Computed values

Within PBE+D3, a (112̄0)-oriented surface of SnCd₂Se₂Te [P3̄m1, trigonal] (6.3 Å thick layer) is found to have a work function Φ of 4.46 eV.
Within PBE, an isolated sheet of Pt₂TeS₃ is found to have a formation enthalpy of -0.35 eV per atom.
A (110)-oriented surface of TiNbRu₂ [P4/mmm, tetragonal] (4.3 Å thick layer) was studied in PBE (remark: doubtful: it includes the strain energy of another functional's geometry), where its E_surf equals 2.25 J m⁻².
A neutral Te-on-Ga antisite in a sheet of GaTe (36-atom cell) was studied in PBE+D3 (remark: doubtful), where its work function Φ equals 4.46 eV.
The Ga_Zn defect (site 2 of 2) in 4H-ZnS [P6₃mc, hexagonal] (biaxial ε∥ = +1.6% on (0001), doping level 1/16) was studied in MACE-MPA-0 (machine-learned potential), where its energy of substitution equals 0.47 eV.
A (010)-oriented surface of HfTi₃N₄ [C2/m, monoclinic] (6.1 Å thick layer) was studied in MACE-MPA-0 (machine-learned potential), where its E_surf equals 2.56 J m⁻².
Within PBE, a (112̄0)-oriented surface of B₂AlP₂As [P3m1, trigonal] (3.5 Å thick layer) is found to have a mean nearest-neighbour (NN) spacing of 1.969 Å, a film thickness measured between the outermost atomic centers of 2.579 Å and a shortest interatomic distance of 1.855 Å.
Within PBEsol, a (100)-oriented surface of PbGeSSe [Pmn2₁, orthorhombic] (8.0 Å thick layer) is found to have an IP of 4.65 eV.